crystal  space group  method  result
KZnCrTe3  P2_1/m  r2SCAN+rVV10  electrons per atom (filled shells, Te 5s) 1.8; band centre from the valence band top (filled shells, Te 5s) -11.18 eV; electrons per atom (filled shells, Te 5p) 4.8; band centre from the valence band top (filled shells, Te 5p) -2.59 eV
La3CSe2  C2/c  r2SCAN+rVV10  volume 26 Å³ per atom